Computed values

| compound | system | functional | remark | jump length across the barrier [angstrom] | maximum displacement of any glass atom between the initial and final states of the hop [angstrom] | diffusion barrier of that individual hop from its less stable site, with coarser settings [eV] | hopping barrier for that one jump from its deeper minimum, using coarser settings [eV] |
|---|---|---|---|---|---|---|---|
| amorphous SiO2 | one N2 molecule, at one cell's bottleneck, in a ring of 8 Si and 8 O atoms, centred 2.04 Å from the nearest atom of the undisturbed glass, closest contact N to O 2.59 Å | r2SCAN+rVV10 | a learned potential made the glass | 6.5 | 0.3 | 0.76 | 1.25 |